211 MAX phase V2AlC: theory against experiment

### Shear modulus
| source | value | notes |
|---|---|---|
| B3LYP | 133 GPa | calculated |
| HSE06+D3 | 150 GPa | calculated |
| GGA-PBE | 133 GPa | calculated |
| SCAN | 137 GPa | calculated |
| HSE06 | 139 GPa | calculated |
| r²SCAN | 139 GPa | calculated |
| revPBE | 129 GPa | calculated |
| r2SCAN+D4 | 141 GPa | calculated |
| PBE0 | 148 GPa | calculated |
| GGA-PBEsol | 142 GPa | calculated |
| optB86b-vdW | 135 GPa | calculated |
| RPBE | 128 GPa | calculated |
| BLYP | 117 GPa | calculated |
| LDA | 147 GPa | calculated |
| measured | 116 GPa | - |

### Bulk modulus
| source | value | notes |
|---|---|---|
| r²SCAN | 186 GPa | calculated |
| rVV10 | 173 GPa | calculated |
| HSE06 | 196 GPa | calculated |
| B3LYP | 180 GPa | calculated |
| revPBE+D3 | 197 GPa | calculated |
| RPA, on the r2SCAN structure | 168 GPa | calculated |
| HSEsol | 205 GPa | calculated |
| GGA-PBE | 172 GPa | calculated |
| GGA-PBEsol | 184 GPa | calculated |
| BEEF-vdW | 174 GPa | calculated |
| optB86b-vdW | 178 GPa | calculated |
| LAK | 187 GPa | calculated |
| PBE0 | 200 GPa | calculated |
| LDA | 194 GPa | calculated |
| measured | 152 GPa | sound velocities |
| measured | 201 GPa | MAX phase |